rhombohedral FeGa (R-3m), substitutional Au impurity at the Fe site (site 1 of 3), substitution level 1/13 by PBEsol => DOS near E_F (about ±0.4 eV) 0.732 states/eV per atom, electron spin polarization in an energy window around E_F -43.78 %, cell spin magnetic moment 23.8 Bohr magnetons, maximum local spin moment 2.271 Bohr magnetons
monoclinic ordered Ga0.25Al0.75N (P21), substitutional Ge impurity at the Ga site, substitution level 1/4 by r2SCAN => ΔE_sub 3.42 eV
tetragonal Mg2Sc3Cu (P4/mmm) by WC => DOS near E_F (about ±0.2 eV) 1.030 states/eV per atom
tetragonal Au4Cu3(100) (I4/mmm), film thickness 7.3 Å by EAM (force field) => surface energy σ 1.50 J/m²
triclinic ordered Si0.5Ge0.3125Sn0.1875 (P1), neutral Si vacancy (site 3 of 8), 32-atom supercell, elemental reference states by PBEsol => defect formation enthalpy ΔH_f 0.84 eV
YbIn3 (Pm-3m), (111) surface, 5.3 Å film by HISS (remark: doubtful) => DOS near E_F (about ±0.2 eV) 0.276 states/eV per atom
Fe5Ni, (010) slab, roughly 15 Å in thickness, corresponding to a {110} face of the cubic parent by r2SCAN (remark: not the ground state; doubtful: the result may owe much to the strain of another method's geometry) => DOS near E_F (about ±0.2 eV) 0.740 states/eV per atom, electron spin polarization in an energy window around E_F -62.92 %, maximum local spin moment 3.031 Bohr magnetons
AcPtI, 2D slab by HSE06 (remark: doubtful: differences from other cells or methods may come from unequal k-meshes, smearings or other settings) => thickness t measured between outermost atomic centres 8.333 Å
W3SiO8 (Immm) by PBEsol => formation enthalpy -2.11 eV/atom
tetragonal Pd3Ni (P4/mmm), neutral Ni on the Pd site (next to 4 Ni and 8 Pd), 32-atom supercell by r²SCAN+rVV10 => DOS near E_F (about ±0.4 eV) 0.953 states/eV per atom, electron spin polarization in an energy window around E_F -46.10 %, cell spin magnetic moment 15.02 Bohr magnetons, maximum local spin moment 1.103 Bohr magnetons
L12 Fe3Pt, substitutional vanadium impurity at the Fe site, substitution level 1/24 by PBEsol (remark: doubtful) => ΔE_sub -1.00 eV
orthorhombic Cd3ZnSe2Te2 (Amm2) by N12 => calculated largest spacing between adjacent energy levels near the Fermi level 0.428 eV, calculated highest occupied to lowest unoccupied eigenvalue gap 0.428 eV